DFT results

| compound | case | functional | remark | Fermi-referenced Ru 3d5/2 XPS binding energy calibrated to a single measured peak [eV] | ΔEB(Ru 3d5/2) relative to the substrate line [eV] |
|---|---|---|---|---|---|
| bare Ru(0001) slab | surface Ru atom (bonded to 9 Ru, and to O of the adsorbate; level with the adsorbate-free surface's top heavy atom) beside reacted SOCl2 (split into OS (on Ru) and 2 × Cl (on Ru)), coverage 0.99 × 10¹⁴ cm⁻² | PBEsol ΔSCF on r²SCAN+rVV10 geometries | other products may be lower | 279.94 | -0.05 |